Simulation summary

Formula & Space group & Theory & Fermi velocity v_F [10⁵ m/s] \\
\hline
orthorhombic Au3K2 & Immm, #71 & r2SCAN meta-GGA & 9.51 \\